compound  symmetry  case  functional  remark  result
orthorhombic SrPb$_{2}$F$_{6}$  Immm, orthorhombic  -  r2SCAN+rVV10  -  heat of formation -3.15 eV per atom
rhombohedral SrMg$_{2}$Zn$_{2}$Ge$_{2}$  R-3m, rhombohedral  Au dopant on a Zn site (Au$_\text{Zn}$), 1 in 8  PBEsol  -  unit-cell parameter a 4.428 Å; c-axis length 25.11 Å; average distance from the impurity site to the 7 nearest atoms 2.759 Å; relative variation of the volume per atom 0.064 %
tetragonal Ta$_{2}$Se  P4/nmm, tetragonal  Ru dopant on a Ta site (Ru$_\text{Ta}$) (13-fold site), 1 in 16  r2SCAN+rVV10  -  unit-cell parameter a 3.355 Å; c-axis length 10.10 Å; average distance from the impurity site to the 13 nearest atoms 2.966 Å; relative variation of the volume per atom 0.344 %
WNi9Sn2  P4/mmm  Zn substituting for Sn, 1 in 8  BEEF-vdW  doubtful: it includes the strain energy of another functional's geometry  energy of substitution -0.29 eV
tetragonal Sc$_{12}$TiIn$_{3}$  P4/mmm, tetragonal  Al dopant on an In site (Al$_\text{In}$) (site 1 of 2), 1 in 6  PBEsol  -  energy of substitution 0.21 eV
orthorhombic ordered Ge$_{0.5}$Sn$_{0.5}$Se$_{0.75}$Te$_{0.25}$  Amm2, orthorhombic  -  rVV10  -  V/N 27.7 Å^3/atom
monoclinic Pt$_{7}$PdGe$_{2}$Si$_{6}$  Pm, monoclinic  neutral Pt-site vacancy (V$_\text{Pt}$) (site 4 of 7), 32-atom cell  PBEsol  -  density of states within about 0.4 eV of the Fermi energy 0.268 states/eV per atom
trigonal ordered GaSe$_{0.375}$S$_{0.625}$  P3m1, trigonal  neutral S-site vacancy (V$_\text{S}$) (site 2 of 5), 48-atom cell  HSE06+D3  -  average displacement of first-nearest-neighbor atoms away from the defect site -0.268 Å; maximum host-atom displacement 0.268 Å